Calculated properties

Q: What does r2SCAN give for rhombohedral Li4BeZnGe2 [R3m, #160]?
A: The ΔE_f is -0.3 eV atom⁻¹.

Task: estimate the r2SCAN+rVV10 result for tetragonal Cs2CeI4Br2 [I4/mmm, #139].
Answer: ΔE_f -1.7 eV atom⁻¹

Task: estimate the HSE06 result for cubic K2CrReO6 [Fm-3m, #225].
Answer: atomic volume 12 Å³/atom

Task: estimate the DD-r2SCANH with spin-orbit coupling result for arsenolite (As4O6) [Fd-3m].
Answer: calculated bandgap energy 6.9 eV
Measurements on it find a band gap of 4.0 eV (senarmontite type).